First-principles data

Q: What does PBEsol ΔSCF on r2SCAN geometries give for the H-Cl pair (H_i–Cl_O) in alpha-Al2O3 (charge +2, atom: Cl with 3 Al at 2.13 to 2.23 Å and 6 O at 2.64 to 2.71 Å, part of the defect) (remark: such values missed their lab check, which had only other elements)?
A: The Cl 2p XPS chemical shift vs. Cl on the O site (q = +1) is -0.51 eV.

Q: What does HSE06 ΔSCF on r2SCAN geometries give for the H-Cl pair (H_i–Cl_O) in monoclinic ZrO2 (space group P2_1/c) (charge 0, on the O site with 3 Zr at 2.05 to 2.16 Å, atom: Cl with 5 Zr at 2.44 to 3.19 Å and 9 O at 2.56 to 3.02 Å, part of the defect) (remark: such values missed their lab check, which had only other elements)?
A: The Cl 2p XPS chemical shift vs. Cl on the O site (q = +1) is -0.38 eV.

Task: estimate the PBEsol ΔSCF on r2SCAN geometries result for the vacancy-Cl pair (VO–ClO) in Cu2O (space group Pn-3m) (charge -1, atom: Cl with 5 Cu at 2.15 to 2.72 Å, part of the defect) (remark: such values missed their lab check, which had only other elements).
Answer: Cl 2p XPS chemical shift vs. Cl on the O site (q = +1) -3.74 eV